Calculated properties

AlPdCaGe (#160) by vdW-DF2 → N(E) within ~0.2 eV of EF 0.569 states/eV per atom, ⟨vF⟩ 4.719 10⁵ m/s
manganese(II) hydride (#139), under an applied pressure of 10 GPa by rVV10 (remark: not the ground state) → net magnetization 0.0 μB/atom
NiCo₇Pt₂ (#156), under an applied pressure of 20 GPa by DFT (PBEsol) → volume per atom 11 A^3/atom
lead(II) metasilicate (#221) by DFT (PBEsol) → electron band mass 0.30 mₑ
Al₂CoRu (#123) by SevenNet-l3i5 (machine-learned potential) → ΔHf -0.7 eV atom⁻¹
AgK₂Cl (#63), +2.25% shear, axes [001] and [100] by r2SCAN meta-GGA → E_strained − E_unstrained 0.654 meV per atom, shear stress σs 0.273 GPa
Cu₂BeGeS₄ (#82), -1.5% biaxial (001) strain at constant perpendicular cell length by DFT (PBEsol) → strong optical absorption onset E_onset at 10 μm⁻¹ 1.760 eV, reflectance R at λ = 589 nm 32.61 %, optical constant n at 589 nm 3.121, extinction coefficient at 589 nm 1.241, optical constant n at 193 nm 2.457, extinction coefficient at 193 nm 1.698
PdPt₄LiSb (#123) by PET-MAD-S 1.6 (machine-learned potential) (remark: without LO-TO splitting) → maximum zone-center phonon frequency (no LO-TO splitting) 373 1/cm
SnPt2Se6 (C2/m), -1% uniaxial strain along [010] by r²SCAN+D3(BJ) → first-shell Pt bond distance (max.) 2.514 Å, average Poisson strain 0.289 %
Ni2Al3 (I4/mmm), +1.2% uniaxial strain along [100] by MEAM (force field) → volume per atom 13 A^3/atom
C₅H₉NO₆S (#2) by r²SCAN+D3(BJ) (remark: doubtful) → mh* (harmonic average over directions) 4.593 mₑ
Cu₈Pd (#139), [001] axis strained uniaxially by -1.2% by r2SCAN meta-GGA (remark: doubtful: the k-mesh, or the interpolation on it, may be too coarse) → N(E) within ~0.2 eV of EF 0.288 states/eV per atom